Task: estimate the PBEsol, quasi-harmonic to first order result for Zr3Ir3BeP2 in P-62m.
Answer: orientationally averaged linear TEC α at T = 300 K (GGA-PBEsol) 7.1 ppm/K, DFT-PBEsol average linear TEC in the range 300–1000 K 7.7 ppm/K and PBEsol Grüneisen parameter γ at 300 K 1.91

Q: What does PBEsol, quasi-harmonic to first order give for YNiAl2 in Cmcm?
A: The orientationally averaged linear TEC α at T = 300 K (GGA-PBEsol) is 9.7 ppm/K, the DFT-PBEsol average linear TEC in the range 300–1000 K is 10.3 ppm/K, the PBEsol Grüneisen parameter γ at 300 K is 1.25 and the PBEsol thermal pressure coefficient at 300 K is 2.75 MPa/K.